trigonal VFeGaC [P-3m1, No. 164]
functional: HISS
calculated bandgap energy: 0.00 eV

CoNiAl2 [I4/mmm]
functional: TASK
calculated bandgap energy: 0.00 eV